{"compound": "structural model 2 of GeO2 on (001)-oriented Ge", "system": "Ge atom (bonded to 3 Ge at 2.46 to 2.51 Å; 0.0 Å from the defect's centre; 2.0 Å into the Ge from the interface) at a Ge dangling bond (backed by three Ge) (charge -1; 2.0 Å into the Ge from the interface) in a stack", "method": "hybrid DFT (HSE06)", "remark": "one small model of the interface", "ground-state Ge partial charge from intrinsic atomic orbitals [e]": -0.16}
{"compound": "GaN capped with SiO2 on its polar surfaces", "system": "added Ge atom (bonded to 3 N at 1.99 to 2.08 Å; 0.4 Å into the GaN from the interface at the Ga face (0001) of GaN) at a Ga dangling bond (backed by three N) with Ge in place of the Ga (charge 0; 0.4 Å into the GaN from the interface at the Ga face (0001) of GaN) in a stack", "method": "hybrid DFT (HSE06)", "remark": "one small model of the interface", "ground-state Ge partial charge from intrinsic atomic orbitals [e]": 0.68}